Calculated properties

When the 16 O atoms (those within 4 Å of the defect) at an O vacancy holding one H (charge +1; as H on metal; the missing O was bonded to 1 In, 1 Ga and 1 Zn; nearest metals In at 1.9 Å, Ga at 2.3 Å, Zn at 2.4 Å, In at 2.8 Å and In at 3.4 Å) in amorphous InGaZnO₄ is calculated with r2SCAN meta-GGA (remark: not checked against measurements; a learned potential made the glass; without the cell's charged background, about 0.2 eV higher per unit of positive charge), the mean initial-state chemical shift in O 1s binding energy with respect to the same sites in the defect-free host is 0.14 eV.